DFT results

Calculations on Sm2Be2GeO7 (space group P-421m) with r²SCAN yield a maximum TSM electromechanical coupling k² of 0.6 %, a largest thin-film piezoelectric coefficient e<sub>31</sub>,f of 0.25 C m⁻² and a highest figure of merit for piezoelectric energy harvesting of 0.67 GPa.
Calculations on Gd<sub>3</sub>NbO<sub>7</sub> (space group C222<sub>1</sub>, #20) with r²SCAN yield a u<sub>rms</sub>(O) along a at 298 K of 0.106 angstrom, a √⟨u_b²⟩ of O at 298 K of 0.088 angstrom and an O c-axis RMS displacement at 298 K of 0.082 angstrom.
With r2SCAN+rVV10 and r2SCAN, we obtain for AgGaTeSe (space group Cc, #9) a frequency of the most intense Raman mode of 152 cm⁻¹, a percentage share of the strongest Raman line in the spectrum's area of 66, a Raman scattering efficiency S of the strongest mode of 11000 ×10⁻⁹ per cm per sr, a Raman scattering efficiency integrated over the whole spectrum of 17000 ×10⁻⁹ per cm per sr and an average electronic dielectric constant of 8.90.
With r²SCAN, we obtain for BaGa2SiS6 (space group P1) a specific heat capacity at constant volume c<sub>V</sub> (T = 298 K) of 0.439 J/(g K).